crystal & symmetry & system & method & remark & result \\
\hline
Ir(111) (clean surface) & - & ordered monolayer of the thiol C4H10S (R-SH → RS* + ½ H2, R = butyl) & optB88-vdW on rev-vdW-DF2 geometries & this kind of calculation missed its lab check & optimal packing density among 3.93, 4.49 and 5.24 (lowest energy per molecule) 3.93 molecules/nm² \\
interstitial O in amorphous InGaZnO4 of low density (4.75 g/cm³) & - & at a site where it rests at charge 0 as a peroxide ion, with O bonded to Ga at 1.94 Å, Zn at 2.21 Å, and O bonded to Ga at 2.05 Å, In at 2.21 Å, Fermi level at the conduction band minimum, against ½O2 & DD-PBE0 & a learned potential made the glass; not checked against measurements, and a related check on crystals missed; one site in one model & energy of formation for charge state 0 0.79 eV \\
OH-terminated amorphous SiO$_2$ (4.1 OH nm⁻²) & - & tricarbonyl(cycloheptatriene)molybdenum adsorbed on a full inhibitor layer of trimethoxy(propyl)silane (bound by Si(nPr)(OMe)3 + H* → SiC5H13O2* + CH4O; 2.8 per nm²), less one molecule per cell,, 1.45 nm² cell & ωB97M-V//r2SCAN+rVV10 & not checked against measurements; one patch of a glass that a learned potential made; the slab has a lower form & molecular adsorption energy (negative if bound) -1.03 eV \\
Sb adatom on a free-standing 1T-HfSe$_2$ monolayer containing a single top-layer Se vacancy & - & - & r2SCAN+rVV10 & not checked against measurements; may not be converged & penetration barrier from above, relative to the landing site 4.13 eV; out-of-plane diffusion barrier across the sheet from the bottom side, from the landing site 1.20 eV \\
bare W(110) vs. a-SiO$_2$ (4.1 OH/nm²) & - & initial uptake of MoCl5 after the inhibitor pentanenitrile (100 Pa; a full layer wherever it stays), precursor at 10 Pa & transition-state theory on r2SCAN+rVV10 (no better than guessing on published processes) & this method missed its lab check on sticking probabilities; first steps on ideal surfaces, not a film's selectivity; one patch of a glass that a learned potential made; the slab has a lower form; this approach missed its lab check on selectivity; uptake on SiO2 may be too low; uptake on W(110) is rough & orders of magnitude by which uptake on W(110) is faster than on SiO$_2$ at 250 °C 1.0 \\
isolated neutral Ar–Te diatomic system & - & lowest electronic state found, relative to the separate atoms & scalar-relativistic PBE0 & not checked against measurements & E$_{int}$ at R = 1.2 Å 80.06 eV; E$_{int}$ at R = 1.3 Å 54.52 eV; E$_{int}$ at R = 1.4 Å 36.88 eV; E$_{int}$ at R = 1.5 Å 24.86 eV; E$_{int}$ at R = 1.6 Å 16.76 eV; E$_{int}$ at R = 1.8 Å 7.722 eV \\
Si3Ge (P-4m2) with B on 2.08% of the Ge sites (2.5×10²⁰ cm⁻³) & - & ordered alloy, periodic array of neutral dopants, at the undoped r2SCAN lattice & r²SCAN & not checked against measurements & mean Δa/a$_0$ (free cell) -0.177 %; strain along the c axis if the cell were allowed to relax -0.154 %; strain ⊥ c expected on cell optimisation -0.189 %; dopant-induced linear strain normalized to dopant density -7.05 Å^3; theoretical E$_g$(strained) − E$_g$(unstrained) for the dopant-induced lattice strain alone -0.014 eV \\
the gas-phase dissociative ionization e⁻ + BH(NH2) → B(NH2)⁺ + H + 2 e⁻ & - & - & B2GP-PLYP-D3(BJ)//ωB97X-D3(BJ) & not checked against measurements & thermochemical threshold E$_{th}$(0 K) 11.85 eV \\
the gas-phase dissociative electron attachment e⁻ + TiCp2Cl2 → TiCpCl2⁻ + Cp & - & - & PBE0-D3(BJ)//ωB97X-D3(BJ) & not checked against measurements & thermochemical threshold E$_{th}$(0 K) 0.80 eV \\
bare Ru(0001) & - & reaction Ru(EtCp)2 → C14H17Ru* + H* (by C-H scission; Ru(EtCp)2 = bis(ethylcyclopentadienyl)ruthenium) at a full inhibitor layer of hexamethyldisilazane (bound by SiMe3(NHSiMe3) → Si2C6H18N* + ½ H2; 1.9 per nm²), less one molecule per cell,, 1.57 nm² cell & r2SCAN+rVV10 & not checked against measurements; a higher saddle may lie on the way; other bonds change too & E$_{TS}$ − E(separated reactants) -1.18 eV; inhibitor-induced shift in transition-state energy (inhibited minus uninhibited surface, each at its best site) 1.12 eV \\
an adlayer of atomic Ti on Si-terminated C54-TiSi2(111) & - & 1.36 nm² cell & rev-vdW-DF2 & the surface itself rearranges; at best metastable in rev-vdW-DF2; the program warned about an electronic state; may be far too high, as forms that rebuild the surface were set aside & work function at a coverage of 7.3 per nm² 3.72 eV; mean atoms-in-molecules (Bader) net charge per adsorbate at 7.3 per square nanometre 0.89 e; work function at a coverage of 22.0 per nm² 3.69 eV; mean atoms-in-molecules (Bader) net charge per adsorbate at 22.0 per square nanometre 0.38 e \\
sinoite (Si$_2$N$_2$O) & - & aluminum–hydrogen defect pair ($\mathrm{Al_{Si}}$–$\mathrm{H_{i}}$), charge 0 & r²SCAN & such values missed their lab check & Si 2p E$_B$(defective) − E$_B$(pristine) in the initial-state picture for an atom 2.8 Å from the defect centre -0.19 eV; O 1s E$_B$(defective) − E$_B$(pristine) in the initial-state picture for an atom 2.8 Å from the defect centre 0.02 eV; O 1s E$_B$(defective) − E$_B$(pristine) in the initial-state picture for an atom 3.0 Å from the defect centre 0.29 eV; Si 2p E$_B$(defective) − E$_B$(pristine) in the initial-state picture for an atom 3.0 Å from the defect centre -0.41 eV; N 1s E$_B$(defective) − E$_B$(pristine) in the initial-state picture for an atom 3.0 Å from the defect centre 0.16 eV; N 1s E$_B$(defective) − E$_B$(pristine) in the initial-state picture for an atom 3.2 Å from the defect centre 0.01 eV \\
initially bare Cu(110), after adsorbing 2.8 H per nm² & - & reaction 1/2 H2(g) → H(surface), 0.72 nm² cell & RPBE//r2SCAN+rVV10 & r2SCAN+rVV10 missed its lab check & average reaction energy from zero to this coverage 0.01 eV; mean ΔE$_{rxn}$ from 1.4 nm⁻² up to this coverage 0.00 eV \\
decomposition of adsorbed SiH$_3$I to adsorbed SiH$_3$ and adsorbed I on silicon-terminated TiSi(210) (indexed with b < c < a) & - & - & rev-vdW-DF2 & not checked against measurements & reaction energy at infinite separation of the adsorbed species -0.11 eV \\
borophosphosilicate glass with a 3:2:14 molar ratio of boron to phosphorus to silicon (model composition Si$_{28}$B$_6$P$_4$O$_{75}$) & - & reaction B-O + HCl → B-Cl + H-O of one molecule with one B-O bond, mean over 3 typical bonds & PBE0-D3(BJ) on r2SCAN+rVV10 geometries & the same calculation in r2SCAN+rVV10 missed its lab check on reaction energies; the glass is a bond-switching model; at some sites the attacked bond doesn't fully break & reaction energy relative to the gas-phase molecule and the pristine glass (negative = exothermic) 0.50 eV \\
Hf$_2$SnC MAX phase & No. 194 & r2SCAN structure & HSE06 + Boltzmann transport with a constant relaxation time & the same calculation in r2SCAN missed its lab check on Hall coefficients for a constant mean free path & ordinary Hall coefficient R$_0$ at 295 K in a weak field parallel to a (negative for electron-like carriers) -2.87 ×10⁻¹⁰ m³/C; low-field ordinary Hall coefficient R$_H$ at 295 K for B ∥ c -0.797 ×10⁻¹⁰ m³/C; ordinary Hall effect (OHE) coefficient averaged over orientations at 295 K (weak field, negative for electrons) -2.18 ×10⁻¹⁰ m³/C \\
oxidative attack of aqueous H$_2$O$_2$, together with HF, on the Ge–Si bond of the SiGe model cluster GeH$_2$(SiH$_3$)-SiH$_3$ & - & 3 further explicit waters, etchant at 1 mol/L, its parts already together, one-step oxidation & ωB97M-V/SMD//B3LYP-D4 & this method missed its lab check & electronic energy of the pre-reaction complex with respect to the separated reactants -16.9 kJ/mol; electronic energy of the transition state relative to the separated reactants (Ge-O forms, Si-O forms, Ge-Si breaks, O-O breaks and 4 H transfers) 69.3 kJ/mol; ΔE$_{el}$(separated reactants → product complex) -456.0 kJ/mol \\
H-covered Ge(001)-2×1, with its top layer of Si & - & band of the antisymmetric stretch of H bonded to two Si (one mode per cell) at the reacting site after the step H* + H* → H2(g) (with both atoms from the first of two neighbouring top atoms that aren't dimerised (SiH-H and SiH-H); each site atom also has an outer H), 2.6 nm² cell & GGA-PBEsol & not checked against measurements; the product may have lower forms; rough, from few k-points & in-plane IR intensity per cell (x + y) 2800 km/mol \\
the gas-phase dissociative electron attachment e⁻ + CrBr3 → CrBr2 + Br⁻ & - & - & r2SCAN-D4//ωB97X-D3(BJ) & not checked against measurements & thermochemical threshold E$_{th}$(0 K) -0.65 eV \\
Si(110):H & - & reaction GeH3SiH3(g) + H* → SiH3* + GeH4(g) (exchange with a surface group; the molecule's Si atom gives one of its own H atoms to the leaving group, and takes the surface's) at a surface Si atom, 1.25 nm² cell & HSE06-D3(BJ)//r2SCAN+rVV10 & not checked against measurements & intrinsic activation energy (adsorbed state to transition state) 1.96 eV; relative energy of the TS (separated reactants = 0) 1.61 eV; reverse barrier height measured from the adsorbed product state 2.01 eV; overall energy barrier including desorption (largest rise from any state to a subsequent one) 1.96 eV \\
theta-Al$_2$O$_3$ & - & aluminum vacancy ($\mathrm{V_{Al}}$), in its lowest form at each charge & DD-r2SCAN & the supercell may bias an open shell's anisotropy; not checked against measurements & P$_{min}$ (q = -2, E$_F$ at VBM), lowest principal value of the elastic dipole tensor P$_{ij}$ (P > 0 for expansion) -20.1 eV; elastic dipole tensor, middle principal component, q = -2, E$_F$ at VBM, positive if the defect expands the lattice 2.1 eV; highest elastic dipole principal value for the defect with charge -2, Fermi level at the top of the valence band (expansion positive) 10.1 eV \\
GaAs & No. 216 & Ga vacancy at the Ga core of the 90° Shockley partial, Burgers vector 1/6⟨112⟩, line along ⟨110⟩, glide plane (111), core structure: glide set, with the double-period reconstruction, one defect per 16.0 Å of line & r²SCAN & not checked against measurements; includes the potential of a charged line, which depends on the cell & +1/-1 charge-state transition energy at the dislocation core, referenced to the bulk valence band edge 0.69 eV \\
In$_2$O$_3$:Ge (Ia-3, 6.25% of In sites, [Ge] = 1.9×10²¹ cm⁻³) & - & periodic array of neutral dopants, site beside 6 O, at the undoped r2SCAN lattice, site symmetry -3, no spin-orbit coupling & LAK on r2SCAN geometries & not checked against measurements; another form is close in energy, and other methods may prefer it & free electrons per dopant 1 \\
amorphous mixed oxide of indium, gallium and zinc in the atomic proportions 1:3:2 & - & 36 Ga atoms, defect-free, quenched sample 3 & r²SCAN & not checked against measurements; a learned potential made the glass & site-to-site standard deviation of the initial-state gallium 1s core-level shift 0.24 eV; minimum initial-state ΔBE(Ga 1s) referenced to the average BE -0.53 eV; initial-state E$_B$,max − ⟨E$_B$⟩ for the Ga 1s level of these atoms 0.44 eV \\